Simulation summary

Compound & Symmetry & Functional & Result \\
\hline
C$_{6}$H$_{8}$N$_{10}$ & P2$_{1}$/c & r2SCAN+rVV10 & n-type DOS effective mass 3.5 m_0; conduction band effective density of states N$_{c}$ at 300 K 1.6e+20 per cm³; ΔE to next CB 0.00 eV; effective mass (holes) 5.3 m_0; m$_{dh}$* 8.3 m_0; VB effective density of states at 300 K 6e+20 per cm³ \\
Cm(BF$_{4}$)$_{3}$ & P6$_{3}$/m & r²SCAN & n-type DOS effective mass 27 m_0; conduction band effective density of states N$_{c}$ at 300 K 3.6e+21 per cm³; gap to the next-higher conduction band in the same spin channel 0.00 eV; energy of the opposite-spin conduction band minimum above the CBM 2.86 eV; m$_{dh}$* 38 m_0; VB effective density of states at 300 K 5.9e+21 per cm³ \\
CuCoPu$_{2}$O$_{8}$ & Cmmm & r2SCAN+U & n-type DOS effective mass 9.0 m_0; conduction band effective density of states N$_{c}$ at 300 K 6.8e+20 per cm³; gap to the next-higher conduction band in the same spin channel 0.00 eV; effective mass (holes) 3.7 m_0; m$_{dh}$* 7.5 m_0; VB effective density of states at 300 K 5.1e+20 per cm³ \\
NaTl$_{5}$Br$_{6}$ & C2/m & r2SCAN+rVV10 & n-type DOS effective mass 0.79 m_0; conduction band effective density of states N$_{c}$ at 300 K 1.7e+19 per cm³; ΔE to next CB 0.92 eV; effective mass (holes) 0.91 m_0; m$_{dh}$* 1.3 m_0; VB effective density of states at 300 K 3.8e+19 per cm³ \\
K$_{2}$MnI$_{2}$Cl$_{2}$ & C2/m & r2SCAN+U+rVV10 & n-type DOS effective mass 4.2 m_0; conduction band effective density of states N$_{c}$ at 300 K 2.2e+20 per cm³; gap to the next-higher conduction band in the same spin channel 0.18 eV; effective mass (holes) 3.0 m_0; m$_{dh}$* 6.2 m_0; VB effective density of states at 300 K 3.9e+20 per cm³ \\
Sr$_{3}$AlAs$_{3}$ & Pnma & r2SCAN+rVV10 & n-type DOS effective mass 0.57 m_0; conduction band effective density of states N$_{c}$ at 300 K 1.1e+19 per cm³; ΔE to next CB 0.07 eV; effective mass (holes) 0.62 m_0; m$_{dh}$* 0.88 m_0; VB effective density of states at 300 K 2.1e+19 per cm³ \\
Rb$_{4}$Ce$_{3}$BiS$_{8}$ & R$\bar{3}$m & r2SCAN+rVV10 & n-type DOS effective mass 3.5 m_0; conduction band effective density of states N$_{c}$ at 300 K 1.6e+20 per cm³; gap to the next-higher conduction band in the same spin channel 0.00 eV; energy of the opposite-spin conduction band minimum above the CBM 0.07 eV; m$_{dh}$* 19 m_0; VB effective density of states at 300 K 2.1e+21 per cm³ \\
BaYMnO4 & Pnma & r2SCAN+U & n-type DOS effective mass 4.4 m_0; conduction band effective density of states N$_{c}$ at 300 K 2.3e+20 per cm³; gap to the next-higher conduction band in the same spin channel 0.00 eV; effective mass (holes) 2.4 m_0; m$_{dh}$* 6.9 m_0; VB effective density of states at 300 K 4.5e+20 per cm³ \\
Na6AuF12 & P-1 & r²SCAN & n-type DOS effective mass 16 m_0; conduction band effective density of states N$_{c}$ at 300 K 1.5e+21 per cm³; gap to the next-higher conduction band in the same spin channel 0.00 eV; energy of the opposite-spin conduction band minimum above the CBM 0.02 eV; m$_{dh}$* 20 m_0; VB effective density of states at 300 K 2.2e+21 per cm³ \\
ordered Mg$_{0.5}$Cd$_{0.5}$Se & R3m & r2SCAN+rVV10 & n-type DOS effective mass 0.16 m_0; conduction band effective density of states N$_{c}$ at 300 K 1.6e+18 per cm³; ΔE to next CB 1.90 eV; effective mass (holes) 0.83 m_0; m$_{dh}$* 2.0 m_0; VB effective density of states at 300 K 7.1e+19 per cm³ \\
Rb3LiS2 & Ibam & r2SCAN+rVV10 & n-type DOS effective mass 0.37 m_0; conduction band effective density of states N$_{c}$ at 300 K 5.8e+18 per cm³; ΔE to next CB 1.28 eV; effective mass (holes) 2.9 m_0; m$_{dh}$* 7.4 m_0; VB effective density of states at 300 K 5.1e+20 per cm³ \\
Fr$_{3}$Hg$_{2}$F$_{9}$ & P$\bar{3}$m1 & r²SCAN & n-type DOS effective mass 2.6 m_0; conduction band effective density of states N$_{c}$ at 300 K 1.1e+20 per cm³; gap to the next-higher conduction band in the same spin channel 0.14 eV; effective mass (holes) 3.3 m_0; m$_{dh}$* 4.4 m_0; VB effective density of states at 300 K 2.3e+20 per cm³ \\